{"formula": "baddeleyite-type HfO2", "case": "phosphorus incorporated on the oxygen sublattice (P_O), on the O site with 3 Hf neighbours at a mean 2.08 Å, net spin 0 μB at charge +3 and 1 μB at charge +2, in a metastable form at charge +3", "xc": "HISS", "remark": "it has rearranged away from the named sites; one charge is never the lowest (negative U)", "configuration-coordinate difference ΔQ between the q = +3 and q = +2 equilibrium geometries [amu^½ Å]": 5.41, "peak atomic displacement for the +3/+2 charge-state pair [Å]": 0.63}
{"formula": "β-Si3N4", "sg": "P63/m", "case": "missing nitrogen atom (v_N), on the N site with 3 Si neighbours at a mean 1.73 Å, net spin 1 μB at charge +2 and 0 μB at charge +1", "xc": "DD-r2SCAN", "remark": "one charge is never the lowest (negative U)", "configuration-coordinate difference ΔQ between the q = +2 and q = +1 equilibrium geometries [amu^½ Å]": 2.91, "peak atomic displacement for the +2/+1 charge-state pair [Å]": 0.30}